- OH-terminated anatase TiO2(001) (4.7 terminal OH nm⁻²), surface Ti atom (bonded to 6 O; 1.5 Å below the adsorbate-free surface's top heavy atom) beside intact adsorbed BuPO3H2, coverage 0.78 per nm²: r²SCAN on r²SCAN+rVV10 geometries (remark: the real surface's full reconstruction is left out) Bader charge on Ti in the ground state 2.28 e, final-state partial charge on Ti from Bader analysis, including the charge of the core hole 2.10 e
- clean InN(0001)-2×2 with In adatoms, reaction NH3(g) → NH2* + H* (dissociative adsorption; NH2 goes to the In rest atom and H to the In adatom) at an adatom and the nearest rest atom (bare In and bare In), 1.30 nm² cell: r²SCAN+rVV10 (remark: this method missed its lab check on barriers; its electronic state is in doubt; the path was followed in a higher electronic state) reverse barrier 1.59 eV
- GaN, pair made of an iron-for-gallium substitution and a hydrogen interstitial defect, net spin 5 μB at charge +1 and 4 μB at charge 0, in a metastable form at charge +1: HSE06 hybrid DFT (remark: such values missed their lab check) structural relaxation energy of the q = +1 state from the atomic positions of the q = 0 state 0.67 eV, structural relaxation energy of the q = 0 state from the atomic positions of the q = +1 state 1.27 eV
- C in Fd-3m, pair made of an aluminum substitutional and a beryllium substitutional, charge 0, spin 1/2, about Cs symmetry, nucleus: C with 3 C at 1.50 to 1.51 Å and 1 Al at 1.97 Å, with the most spin: r²SCAN on HSE06 geometries (remark: in a test radical the isotropic part was over 25% off the all-electron value) carbon-13 contact hyperfine coupling 81.0 MHz, axial component b of the carbon-13 hyperfine tensor (A∥ = a + 2b) 37.5 MHz
- In-Ga-Zn oxide (amorphous, 1:2:1 metal atomic ratio), Zn atom (bonded to 5 O; 3.04 Å from the defect) at an O vacancy holding one H (charge +1; as H on metal; the missing O was bonded to 1 In, 1 Ga and 1 Zn; nearest metals Ga at 1.8 Å, Zn at 2.3 Å, In at 2.6 Å, Ga at 3.2 Å and Zn at 3.3 Å): LAK on r²SCAN geometries (remark: such values missed their lab check; a learned potential made the glass) QCC C_Q for Zn-67 21.9 MHz
- clean Cu(100), C atom (in C2H6Al; bonded to 3 H and Al, and to Cu of the surface) of the adsorbed product of the step AlMe3 → AlMe2* + Me*, coverage 0.99 per nm²: RPBE ΔSCF on r²SCAN+rVV10 geometries (remark: its lab check passed, but had no case like this; the product may have lower forms) C 1s binding energy (referenced to the Fermi level, calibrated to one measured line) 283.42 eV
- Si(100)-(2×1), with one H on each dimer atom, band of the rock of CH3 bonded to C (the 2nd highest in wavenumber of 5 such; 4 modes per cell) at the reacting site after the step Si-H* + Mo(NtBu)2(NMe2)2 → Si-Mo(NtBu)2(NMe2)* + HNMe2, 1.2 nm² cell: DFT (PBEsol) (remark: not checked against measurements; the product may have lower forms; rough, from few k-points) sum of the two in-plane components of the infrared intensity per cell 3.8 km/mol
- O vacancy in the vicinity of the a-SiO2/a-La2O3 interface, 4.0 Å into the amorphous La2O3 from interface 2, at a site bonded to 4 La: TASK (remark: one site in one model; a metastable level in HSE06; the glass itself may hold the carrier; not converged with the cell's size; the same calculation in HSE06 missed its lab check) defect level (+1/0) above EV of a-La2O3 3.90 eV